Simulation summary

- Be3STe2 [Cc, monoclinic]: GW (G0W0@PBE) calculated band gap 2.85 eV
- Hf3TiN4 [Pm-3m]: LDA density 12.38 g/cm³, mean distance to the nearest neighbour 2.205 Å, lattice constant a 4.410 Å, mean distance from Ti to its 6 nearest neighbours 2.205 Å, mean distance from Hf to its 6 nearest neighbours 2.205 Å
- Cd2S3Zn(11-20) [P3m1, trigonal], 6.1 Å thick film: PBE mean distance to the nearest neighbour 2.404 Å, distance between the film's outermost nuclei 4.490 Å, shortest distance between two atoms 2.275 Å
- ordered Sc0.5Al0.5N [P3m1, trigonal], neutral Al_i center, pure-element reservoirs, 36-atom supercell: PBEsol defect formation energy 5.20 eV
- Ge4MnTa [C2/m, monoclinic]: PBEsol density of states within about 0.2 eV of the Fermi level 0.396 states/eV per atom, spin polarisation near the Fermi level 10.29 %, largest spin moment on one atom 1.353 μB
- ordered Sn0.5Ge0.5SSe [Pm, monoclinic], nanosheet, layer count 1: r²SCAN (remark: doubtful: it includes the strain energy of another functional's geometry) energy of formation -0.29 eV/atom
- AlGaO3 [R-3, rhombohedral], Zn_Ga center, substitution level 1/8: MACE-MPA-0 (machine-learned potential) substitution energy 2.28 eV
- ordered In0.25Ga0.75Se0.5S0.5 [P3m1, trigonal]: PBEsol+D3(BJ) (remark: doubtful: it includes the strain energy of another functional's geometry) energy of mixing from In2SeS and Ga2SeS in the P-6m2 structure 22.67 meV/atom
- CdMgSe6Zn4 [P3m1, trigonal]: r²SCAN+D4 mean electron mass 0.14 m_e
- Cu3Ni2(10-11) [R-3m, rhombohedral], 4.3 Å thick film: PET-OMat-S (machine-learned potential) surface energy 2.01 J/m2
- ordered Na0.25Li0.75I [Pm-3m, cubic]: PBE bulk modulus 19 GPa
- CoAuCuIn [F-43m]: LDA (remark: doubtful) net moment 0.03 μB/atom
- FeB-type zirconium monosilicide(100), 13.9 Å thick film: r²SCAN density of states within about 0.2 eV of the Fermi level 0.481 states/eV per atom
- ordered SnS1.5Te0.5 [Ima2, orthorhombic], Cl_S center (site 1 of 2), substitution level 1/12: PBE+D3 (remark: doubtful: it includes the strain energy of another functional's geometry) substitution energy -0.85 eV
- LaYO2I2 [Imma]: PBE+D3(BJ) shear modulus (Hill average) 23.32 GPa, Young's modulus (Hill average) 56.84 GPa, highest zone-centre vibration of the computed cell 544.0 cm⁻¹, energy of mixing from LaOI and YOI in the P4/nmm structure 11.11 meV/atom, Poisson's ratio (Hill average) 0.219
- Cd8HgS2Se10Zn3 [P1, triclinic]: PET-OMat-S+D3(BJ) (machine-learned potential) transverse speed of sound in a polycrystal 1.716 km/s, elastic Debye temperature 192.7 K